Simulation summary

| Compound | System | Theory | Remark | Result |
|---|---|---|---|---|
| nitrided SiO2 on Si(001) | O atom (bonded to 2 Si at 1.63 to 1.65 Å with an angle of 168°; 2.9 Å from the defect's centre; 1.3 Å into the amorphous SiO2 from the interface) at a regular Si-Si bond with added N (charge 0; spin moment 1 μB; 1.2 Å into the Si from the interface) in a stack | PBEsol ΔSCF on HSE06 geometries | atoms' shifts narrowly missed their lab check; one small model of the interface; the mean of any spin-split line | O 1s chemical shift relative to the same atom in the absence of the defect -0.25 eV |
| the gas-phase protolysis Pt(MeCp)(CH3)3 + HBr → Pt(MeCp)(CH3)2Br + CH4 | - | PW6B95-D3(BJ)//ωB97X-D3(BJ) | the same calculation in ωB97M-V missed its lab check on transition metals' reaction enthalpies | enthalpy of reaction at 298 K -106.2 kJ mol⁻¹ |